Calculated properties

BeTlSbCl6 (P3)
functional: r²SCAN
hole effective mass m_h* harmonically averaged over directions: 6.291 m0

(100)-oriented Ca2SnTe3 surface (Immm, No. 71), 8.9 Å thin film
functional: r²SCAN
VBM depth below vacuum: 4.05 eV

(100)-oriented LaFe2PN surface (Cmcm, No. 63), 3.7 Å thin film
functional: SOGGA
remark: doubtful: it includes the strain energy of another functional's geometry
surface energy σ: 1.89 J m-2

Zn4Si3GeAs8 (C2, No. 5)
functional: r²SCAN
N(E) within ~0.4 eV of E_F: 0.082 states/eV per atom
alloy formation enthalpy from the Ama2 parent compounds ZnGeAs2 and ZnSiAs2: -4.301 meV/atom

BaNi2SnSb (P4/nmm, No. 129)
functional: r²SCAN+rVV10
formation enthalpy: -0.52 eV/atom

(100)-oriented Cs2SCl4Br2 surface (I4/mmm, No. 139), 11.1 Å thin film
functional: GGA-PBEsol
calculated band gap E_g: 2.08 eV

BaGaSbF (P4/nmm)
functional: r²SCAN
volume per atom: 24.9 Å³ per atom

Ag2CdGeTe4 (I-4, No. 82), neutral germanium-on-cadmium antisite, 32-atom supercell
functional: HSE06
remark: doubtful
calculated largest E_g near the Fermi energy: 0.533 eV

SrCuIn3 (I4mm, No. 107)
functional: HSE06
calculated band gap E_g: 0.00 eV

TaSiC2 (Cm), (010) surface, 8.1 Å film
functional: SOGGA
N(E) within ~0.2 eV of E_F: 0.405 states/eV per atom

HfZr3VN5 (I4mm, No. 107)
functional: r²SCAN
remark: not the ground state
unit cell dimension a: 3.204 angstrom
unit-cell edge length c: 22.56 angstrom

CsZnAs (P-6m2, No. 187)
functional: HISS+SOC
calculated band gap E_g: 1.20 eV